Within PBEsol, S substituting for Al at the coincidence interface of Al-terminated θ-CuAl2(001) with Ti(0001) (one solute atom per 1.08 nm², with Ti strained 0.1% and -3.6% to fit a 3:15 surface-cell match at 15° rotation) (remark: the same calculation in r2SCAN missed its lab check; an idealized interface, with no sites tried inside the Ti; the partner has distorted; a lower, rearranged form isn't counted; the interface was relaxed in a higher electronic state; the conductor would break within itself first) is found to have a Rice-Wang change in work of separation per solute atom, solute on the Ti fracture surface (negative if embrittling) of -1.52 eV.